r2SCAN run on 6H-perovskite Ru₂MgBa₃O₉, 99Ru Mössbauer spectrum finished: δIS (Ru, rel. to Ru metal) = 0.04 mm/s, Ru quadrupole coupling constant = -0.06 mm/s, Vzz at the Ru nucleus = -0.76 ×10²¹ V/m², quadrupole asymmetry parameter for ruthenium = 0.00
r2SCAN run on GaRu₃Y₂ [No. 166], 99Ru Mössbauer spectrum finished: δIS (Ru, rel. to Ru metal) = -0.05 mm/s, Ru quadrupole coupling constant = -0.47 mm/s, Vzz at the Ru nucleus = -6.11 ×10²¹ V/m², quadrupole asymmetry parameter for ruthenium = 0.92